Computed values

According to r²SCAN on HSE06 geometries, interstitial carbon in baddeleyite-type hafnium oxide (charge +3, spin 1/2, about C1 symmetry, nucleus: Hf with 7 O at 2.03 to 2.23 Å and 1 C at 2.62 Å, 2.62 Å from the atom with the most spin) (remark: this charge is never the stable one; the isotropic part lacks core polarization) has a ¹⁷⁷Hf isotropic hyperfine parameter a_iso of 13.4 MHz and a ¹⁷⁷Hf anisotropic hyperfine parameter b (A∥ = a + 2b) of -0.56 MHz.